According to DFT (r2SCAN), a (110)-oriented surface of TiPt2Zn2 (C2/m) (9.8 Å film) has a surface energy of 2.05 J/m².

At the HISS level, a (100)-oriented surface of NiTaO4 (I4_1md) (9.8 Å film) (remark: doubtful: it includes the strain energy of another functional's geometry) shows a surface energy of 0.93 J/m².